With ωB97X-D3(BJ), we obtain for the gas-phase protonolysis TS for PtF6 + HCl → PtClF5 + HF (step 2 of the 2-step triplet mechanism) a r_Pt–F (bond cleaved in the reaction) of 2.54 Å, a bond order (Mayer) of the Pt–F bond broken on going from reactants to products of 0.16, a r_H–Cl (bond cleaved in the reaction) of 3.71 Å, a bond order (Mayer) of the H–Cl bond broken on going from reactants to products of 0.00, a r_Pt–Cl (bond formed during the reaction) of 2.97 Å and a Mayer bond index of the Pt-Cl bond that the reaction creates of 0.20.